{"formula": "Mg₂PdB₂", "sg": "P6₃/mmc", "xc": "r2SCAN, from the optical spectrum", "intraband plasma frequency [eV]": 5.66}